Li₉Al₄ (001) surface [C2/m, monoclinic], 5.2 Å thick layer by DFT (PBEsol) → surface energy γ 0.62 J/m2
phi-AgIn2 [I4/mcm], (101) surface, 4.5 Å film by PET-MAD-S 1.6 (machine-learned potential) → surface energy γ 0.61 J/m2
AgSe (110) surface [F4̄3m, cubic], 12.4 Å thick layer by DFT (PBE) (remark: doubtful: it includes the strain energy of another functional's geometry) → surface energy γ 0.27 J/m2
wurtzite zinc telluride (101̄0) surface [P6₃mc, hexagonal], 15.1 Å thick layer by DFT (PBE) → surface energy γ 0.21 J/m2 [lab value: ZnTe (F-43m): surface energy 0.56 J/m² ((110) face, fracture energy, fracture experiments)]
In2GaP3 [I-4m2], (100) surface, 4.0 Å film by RPBE (remark: doubtful: it includes the strain energy of another functional's geometry) → surface energy γ 0.39 J/m2
MoRu (112̄0) surface [P6̄m2, hexagonal], 9.6 Å thick layer by PW91 (remark: doubtful: it includes the strain energy of another functional's geometry) → surface energy γ 2.57 J/m2
In₂GaAlO₆ (112̄0) surface [R3̄, rhombohedral], 10.5 Å thick layer by DFT (PBE) (remark: doubtful: it includes the strain energy of another functional's geometry) → surface energy γ 0.78 J/m2
TiIrO4 [Cmmm], (010) surface, 9.8 Å film by SevenNet-l3i5 (machine-learned potential) → surface energy γ 0.76 J/m2
FeCoB [Pbcm], (010) surface, 5.0 Å film by DFT (PBE) → surface energy γ 3.09 J/m2
Cr₂SbTe (112̄0) surface [P6̄m2, hexagonal], 6.0 Å thick layer by PET-OMat-S (machine-learned potential) → surface energy γ 0.71 J/m2
KNi₂Se₂ (100) surface [I4/mmm, tetragonal], 3.9 Å thick layer by DFT (PBEsol) → surface energy γ 0.40 J/m2
corundum-type In2O3 [R-3c], (0001) surface, 9.7 Å film by DFT (r2SCAN) → surface energy γ 1.36 J/m2
SrCaSi (001) surface [Pnma, orthorhombic], 13.5 Å thick layer by PET-OMat-S (machine-learned potential) → surface energy γ 0.55 J/m2
hcp copper (0001) surface [P6₃/mmc, hexagonal], 10.3 Å thick layer by EAM (force field) → surface energy γ 1.17 J/m2 [lab value: Cu (Fm-3m): mean surface energy 1.67 J/m² (near melting point)]
RbLi₂H₃ (112̄0) surface [P3̄m1, trigonal], 10.0 Å thick layer by DFT (PBEsol) (remark: doubtful: it includes the strain energy of another functional's geometry) → surface energy γ -0.11 J/m2
AlBiO₃ (112̄0) surface [R3̄, rhombohedral], 7.6 Å thick layer by SevenNet-0 (machine-learned potential) → surface energy γ 0.61 J/m2
tin monosulfide (SnS) [Pnma, orthorhombic], (010) face, 4.0 Å thick layer by DFT (PBE) → surface energy γ 0.27 J/m2
CoNiGe₂ (010) surface [Pmc2₁, orthorhombic], 6.0 Å thick layer by MACE-MPA-0 (machine-learned potential) → surface energy γ 1.81 J/m2
α-gallium(III) oxide (0001) surface [R3̄c, rhombohedral], 6.7 Å thick layer by CHGNet 0.3.0+D3(BJ) (machine-learned potential) → surface energy γ 0.87 J/m2
RuNiSi₂ (110) surface [P4/mmm, tetragonal], 4.1 Å thick layer by DFT (PBE) (remark: doubtful: it includes the strain energy of another functional's geometry) → surface energy γ 1.02 J/m2
Ta₃CN₂ (010) surface [Amm2, orthorhombic], 4.6 Å thick layer by DFT (PBE) → surface energy γ 3.12 J/m2
Ta2VC3 [P-3m1], (10-10) surface, 8.1 Å film by vdW-DF-C09 (remark: doubtful: it includes the strain energy of another functional's geometry) → surface energy γ 3.90 J/m2
hexagonal sodium antimonide (101̄0) surface [P6₃/mmc, hexagonal], 9.3 Å thick layer by PET-OMat-S (machine-learned potential) → surface energy γ 0.55 J/m2
A-type yttria (0001) surface, 11.8 Å thick layer by WC → surface energy γ 0.86 J/m2 [lab value: Y2O3 (cubic, Ia-3): mean surface energy 1.66 J/m² (surface enthalpy)]
MnNiP (010) surface [Pnma, orthorhombic], 3.4 Å thick layer by DFT (PBE) → surface energy γ 1.62 J/m2
MoFe₂B₄ (001) surface [Immm, orthorhombic], 6.2 Å thick layer by DFT (PBEsol) → surface energy γ 2.80 J/m2
α-nickel(II) sulfide (112̄0) surface, 5.1 Å thick layer by SevenNet-l3i5 (machine-learned potential) → surface energy γ 0.28 J/m2
niobium phosphide (NbP) [I4₁md, tetragonal], (110) face, 7.0 Å thick layer by PET-OMAD-S (machine-learned potential) → surface energy γ 2.39 J/m2
Hf₆C₅ (110) surface [C2/m, monoclinic], 4.7 Å thick layer by DFT (PBE) → surface energy γ 2.78 J/m2
TaNbAsP [Imm2], (010) surface, 3.4 Å film by PET-OMat-S (machine-learned potential) → surface energy γ 1.80 J/m2
CsKS (110) surface [F4̄3m, cubic], 8.2 Å thick layer by PET-OMAD-S (machine-learned potential) → surface energy γ 0.21 J/m2
InGa₂Al₂Sb₅ (112̄0) surface [R3m, rhombohedral], 6.6 Å thick layer by DFT (PBEsol) → surface energy γ 0.57 J/m2